DFT results

* NbSc$_2$Zn (space group No. 123), biaxially strained by -3.6% in the (100) plane: PBEsol (remark: without LO-TO splitting) highest zone-center phonon frequency 248 cm-1
* tetragonal In₂CuAsSe₂ (space group I-4m2), (001) biaxial strain, ε = +3%: PBEsol+SOC (remark: without LO-TO splitting) highest zone-center phonon frequency 214 cm-1
* HfIn$_2$Zn (space group No. 119): PET-OMat-S (machine-learned potential) (remark: without LO-TO splitting) highest zone-center phonon frequency 168 cm-1
* CrB-type scandium monosilicide (space group No. 63): HSE06 (remark: without LO-TO splitting) highest zone-center phonon frequency 401 cm-1
* InN$_6$Y$_5$ (space group No. 10), biaxially strained by +2.4% in the (010) plane: PET-OMat-S (machine-learned potential) (remark: without LO-TO splitting) highest zone-center phonon frequency 531 cm-1
* Ta5V (space group Cmmm), +2.25% biaxial strain in the (010) plane: HSE06 (remark: without LO-TO splitting) highest zone-center phonon frequency 229 cm-1
* AlNi$_4$Y (space group No. 65): HSE06 (remark: without LO-TO splitting) highest zone-center phonon frequency 387 cm-1
* Au$_2$Cd$_3$Ir (space group No. 123): PBEsol (remark: without LO-TO splitting) highest zone-center phonon frequency 179 cm-1